First-principles data

PBEsol at r2SCAN's lattice gives a H–F defect pair (Hᵢ–F_O) in alpha-quartz SiO₂ (charge 0, C1 symmetry, local vibrational mode: the highest of 4, mainly a stretch of Si-H) a wave number within the harmonic approximation of 2409 cm-1. r2SCAN gives a F atom occupying a C lattice site (F_C) in 4H-SiC (C_h site, net magnetic moment 1 μB at q = 0 and 0 μB at q = -1, not the lowest-energy form but a metastable one at q = 0) (remark: from an extrapolated curve; such barriers missed their lab check, and real ones can be far lower) a classical h⁺ capture barrier (CCD curve crossing, q_initial = -1) of 2.26 eV. rev-vdW-DF2//r2SCAN+rVV10 predicts that the etch step *Cu + *H → CuH(g) (the Cu is an adatom, and takes H from the terrace) on Cu(111) with 1.1 H per nm² on its terrace (0.88 nm² cell) (remark: not checked against measurements; a higher saddle may lie on the way; the product is barely a minimum) has a reverse activation energy from the adsorbed products of 0.01 eV. r2SCAN ΔSCF predicts that a Li atom occupying a Zn lattice site (Li_Zn) in InGaZnO₄ (P2/m, monoclinic) (Ga and Zn ordered in rows, charge -1, atom: Zn with 5 O at 1.96 to 2.25 Å, 3.2 Å from the defect) (remark: such values missed their lab check, which had only other elements) has a Zn 2p core-level shift (CLS) referenced to the ideal bulk crystal of -0.45 eV, a Zn 2p initial-state CLS vs. defect-free bulk of -0.46 eV and a screening contribution to the Zn 2p binding-energy shift with respect to the pristine crystal of 0.01 eV. HSE06 ΔSCF gives an O atom (bonded to 3 Al at 1.78 to 1.99 Å; 1.0 Å into the amorphous Al2O3 from the interface) in a stack of amorphous Al2O3 on β-Ga2O3(-201) (remark: atoms' shifts narrowly missed their lab check; one small model of the interface; the glass has partly ordered; includes this model's interface dipole) a ΔEB(O 1s) relative to the average inside β-Ga₂O₃ of 0.27 eV. r2SCAN+rVV10 gives a free-standing (011) film of 8 cation layers cut from polar orthorhombic (Pca21) ZrO2 (polar axis c, with 3 H2O taken up on each face per 38 Å² cell) (remark: not checked against measurements) a cation interlayer distance d_7,8, counted from the positive polar face of 1.821 angstrom. B2GP-PLYP-D3(BJ)//ωB97X-D3(BJ) gives the gas-phase dissociative electron attachment e⁻ + SiH2(OMe)2 → SiH2(OMe)⁻ + OCH3 (remark: not checked against measurements) a thermochemical threshold Eth(0 K) of 3.85 eV. harmonic transition-state theory on optB88-vdW//rev-vdW-DF2 predicts that the surface reaction cyclo[CH(CH₃)CH₂CH₂CH₂CH₂](ads) → cyclo[C(CH₃)CH₂CH₂CH₂CH₂](ads) + H(ads) on Rh(211) (remark: the same calculation in rev-vdW-DF2 missed its lab check on barriers) has a log10 k_fwd (s⁻¹) at 200 °C of 8.2, a log10 k_fwd (s⁻¹) at 300 °C of 8.9, a log10 k_fwd (s⁻¹) at 400 °C of 9.4, a log10 of the site-normalized backward rate constant in s⁻¹ at unit coverages, 300 °C of 6.7 and a log10 γ at 300 °C, γ = reaction probability per gas-surface collision of -0.1. HSE06 (relaxed in HSE06) gives interstitial O in amorphous In-Ga oxide (In:Ga = 1:5) (at a site where it rests at charge 0 as a peroxide ion, with O bonded to Ga at 1.99 Å, Ga at 2.07 Å, and O bonded to Ga at 1.88 Å, Ga at 2.34 Å) (remark: a learned potential made the glass; not checked against measurements, and a related check on crystals missed; one site in one model; a lower form of another sort isn't counted) a defect correlation energy U_eff of -0.47 eV. optB88-vdW//rev-vdW-DF2 gives an adlayer of atomic P on Al/Rh-terminated RhAl(110) (1.01 nm² cell) (remark: not checked against measurements) an average formation energy per adsorbate at a coverage of 1.0 nm⁻², relative to gas-phase PH₃ and H₂ of -0.85 eV, an average formation energy per adsorbate at a coverage of 4.0 nm⁻², relative to gas-phase PH₃ and H₂ of -0.88 eV, an average formation energy per adsorbate at a coverage of 5.9 nm⁻², relative to gas-phase PH₃ and H₂ of -0.80 eV, an average formation energy per adsorbate at a coverage of 7.9 nm⁻², relative to gas-phase PH₃ and H₂ of -0.79 eV, an average formation energy per adsorbate at a coverage of 9.9 nm⁻², relative to gas-phase PH₃ and H₂ of -0.70 eV and an average formation energy per adsorbate at a coverage of 11.9 nm⁻², relative to gas-phase PH₃ and H₂ of -0.65 eV. LAK on r2SCAN geometries gives an O atom (bonded to 2 In and 1 Ga; 2.77 Å from the defect) at interstitial H (charge -1; as H on metal; nearest metals In at 1.9 Å, In at 2.0 Å, Ga at 3.2 Å, Ga at 3.3 Å and In at 3.3 Å) in In-Ga-Zn oxide (amorphous, 2:1:1 metal atomic ratio) (remark: such values missed their lab check; a learned potential made the glass; usually not the lowest form at this charge; the sign means little, as η is near 1) a NQCC C_Q for ¹⁷O of -5.22 MHz. LDA gives an SnS-type monolayer of SnS (at +2% strain along the armchair axis with the other axis held, in a form with no polar shift, on the polar form's lattice) (remark: not checked against measurements) an energy relative to the polar phase of 7.85 meV per 4-atom cell. r2SCAN+rVV10 gives Sn_6 on clean tetragonal W₂N(001) (β-Mo₂N structure) (most stable structure located, not reacted with the substrate) (remark: this method missed its lab check; the program warned about an electronic state; the slab's magnetism may be an artefact; the surface is metastable, as it has a lower form) an Eb = [n E_adatom/slab − E_cluster/slab − (n − 1) E_slab]/n of -0.42 eV, an energy required to detach a single atom from the cluster onto the bare surface as an isolated adatom of -1.06 eV, an E_bind per atom, free-atom reference (positive = stable) of 4.52 eV, an energy to split into supported clusters of 4 and 2 atoms of -0.22 eV and an energy to split into supported clusters of 3 and 3 atoms of -0.43 eV. HSE06 on r2SCAN geometries predicts that P-doped SiGe (F-43m, 3.7×10²⁰ cm⁻³, 1.56% of Ge sites substituted) (ordered alloy, neutral dopants in a periodic supercell, undoped r2SCAN lattice parameters, without SOC) (remark: not checked against measurements) has a dopant-induced VB edge shift (host-core reference) of -0.027 eV, a spectral weight retained by the valence band edge of 99 %, a P contribution to the valence band maximum of 0.5 %, a dopant-induced CB edge shift (host-core reference) of -0.053 eV, a CBM spectral weight of 97 % and a percentage contribution of phosphorus to the conduction band minimum (CBM) of 2.5 %. RPBE//r2SCAN+rVV10 gives the reaction O(surface) + F2(g) → 2 F(surface) + 1/2 O2(g) on fluorinated wz-ZnO(0001) (initially 5.6 μ-F/nm²) with 5.5 O/nm² replaced at 2 F per O (in-plane supercell area: 1.08 nm2) (remark: not checked against measurements; the polar slab has an unscreened field) an integral reaction energy at this coverage, averaged from zero coverage of -4.28 eV. ωB97M-V//ωB97X-D3(BJ) gives the reaction WO₂I(g) → WO₂(g) + I(g) (remark: not checked against measurements; spin-contaminated) a bond strength (BDE, 0 K) of 3.34 eV. RPBE predicts that the fcc Al(111)/C/fcc Al(111) junction with 8 C atoms per nm² (layers listed bottom to top, parallel close-packed rows, the two electrodes aligned) (remark: the same calculation in r2SCAN missed its lab check; an idealized interface; the parted faces rebuild) has a W_sep at the weakest cut of 1.70 J/m^2. RPBE predicts that rock-salt SnAs (Fm3̄m, cubic) (remark: not checked against measurements) has a Drude plasma frequency squared, (ħω_p,D)² of 70.3 eV². a collision-limit estimate on r2SCAN-D4//PBE0-D3(BJ) predicts that the gas-phase reaction TiEt3 → TiEt2 + Et (remark: not checked against measurements) has a log10 of the upper limit to the high-pressure-limit rate constant (s⁻¹) at 200 °C of -6.4, a log10 of the upper limit to the high-pressure-limit rate constant (s⁻¹) at 300 °C of -2.0 and a log10 of the upper limit to the high-pressure-limit rate constant (s⁻¹) at 400 °C of 1.0. a collision-limit estimate on ωB97M-V//PBE0-D3(BJ) predicts that the gas-phase reaction SiH3(nBu) → SiH3 + nBu (remark: not checked against measurements) has a log10 of the upper limit to the high-pressure-limit rate constant (s⁻¹) at 200 °C of -20.5, a log10 of the upper limit to the high-pressure-limit rate constant (s⁻¹) at 300 °C of -13.6 and a log10 of the upper limit to the high-pressure-limit rate constant (s⁻¹) at 400 °C of -8.7. scalar-relativistic r2SCAN predicts that an isolated neutral Ne–Ba atom pair (lowest potential curve found, separated-atom asymptote set to zero) (remark: not checked against measurements) has an interaction energy ΔE_int at 3.25 Å of 0.097 eV and an interaction energy ΔE_int at 3.5 Å of 0.076 eV. r2SCAN-D4//ωB97X-D3(BJ) gives the gas-phase dissociation MgCp(NHMe) → MgCp + NHMe (remark: not checked against measurements) a bond strength (BDE, 0 K) of 2.88 eV. ωB97M-V//ωB97X-D3(BJ) gives the gas-phase dissociation ZnEt(NEtMe)⁻ → Zn(NEtMe) + C2H5⁻ (remark: not checked against measurements; the ion is at best metastable) a dissociation energy (T = 0 K) of 2.90 eV. rev-vdW-DF2//r2SCAN+rVV10 gives the reaction GeH3* → GeH2* + H* (decomposition of an adsorbed fragment; the group's H moves to a surface Si atom that is three or more bonds from its site, and its Ge atom bonds to a surface Ge atom that is two bonds from its site) at the two atoms of one dimer (Si-GeH3 and Si-H) on otherwise clean silicon(001)-2×1 with one germanium atom in the nearest like top site not bonded to the site (2.36 nm² simulation cell) (remark: r2SCAN+rVV10 missed its lab check on barriers; a bare dimer is flat rather than buckled in some state; a lower path may exist; a spin crossing wasn't calculated; a structure isn't fully relaxed) an activation energy Ea of 0.76 eV and an activation energy of the reverse reaction of 0.99 eV.